Calculated properties

DFT (PBEsol) run on TiIrAg₂ (P4/mmm) finished: Drude plasma energy (in the basal plane) = 4.311 eV, Drude plasma energy (along c) = 2.741 eV, resistivity times mean free path, ρλ (mean over directions) = 12.44 10⁻¹⁶ Ω m², resistivity times mean free path, ρλ (in the basal plane) = 10.12 10⁻¹⁶ Ω m², resistivity times mean free path, ρλ (along c) = 23.03 10⁻¹⁶ Ω m², Poisson's ratio (Hill average) = 0.390
DD-r2SCANH run on MgCd₃S₄ (P4̄3m) finished: calculated band gap = 3.31 eV